First-principles data

1. HfTiMnIr [P4mm]: PBEsol C13 145.3 GPa, C33 381.6 GPa, C44 74.51 GPa, νH 0.316, longitudinal acoustic velocity (polycrystalline average) 5.026 km s⁻¹, polycrystalline shear wave velocity 2.607 km s⁻¹
2. Ca2SnSe3 [P-3m1]: PBEsol C13 38.75 GPa, C33 86.22 GPa, C44 43.67 GPa, νH 0.251, longitudinal acoustic velocity (polycrystalline average) 4.522 km s⁻¹, polycrystalline shear wave velocity 2.608 km s⁻¹